RhPS (P213, No. 198)
functional: PBE0
median photon energy of the optical transitions: 5.118 eV

SrPb3Ba2B2N6 (I4mm)
functional: DFT-PBEsol
median photon energy of the optical transitions: 3.448 eV

Mg4SnS3Te2 (Cm, No. 8)
functional: MN15-L
median photon energy of the optical transitions: 4.710 eV

Ag2B2TeSe3 (P1, No. 1)
functional: M08-HX
median photon energy of the optical transitions: 7.606 eV

BaGeN2 (I-42d, No. 122)
functional: DFT-PBEsol
median photon energy of the optical transitions: 6.164 eV

Ba2N6BrCl (Pm)
functional: LAK
median photon energy of the optical transitions: 8.314 eV

Na3AsS4 (Pmn21, No. 31)
functional: DFT-r2SCAN
median photon energy of the optical transitions: 6.952 eV

CaH4SeO6 (C2/c), S substituting for O (next to 2 H and 1 Se), 1 in 12
functional: DFT-r2SCAN
median photon energy of the optical transitions: 10.05 eV